{"formula": "SnO2 (tetragonal, P42/mnm) with 2.08% Se occupancy of the O site (1.1×10²¹ cm⁻³)", "case": "periodic array of neutral dopants, at the undoped r2SCAN lattice, site symmetry m, no spin-orbit coupling", "xc": "TASK on r2SCAN geometries", "remark": "not checked against measurements; another form is close in energy, and other methods may prefer it", "computed mean energy of the second-lowest Se p level in the gap (above the valence band edge) [eV]": 0.710, "computed bottom of the second-lowest Se p level in the gap (above the valence band edge) [eV]": 0.690, "computed top of the second-lowest Se p level in the gap (above the valence band edge) [eV]": 0.740, "filling of the second-lowest Se p level in the gap [%]": 100, "share on Se of the second-lowest Se p level in the gap [%]": 45}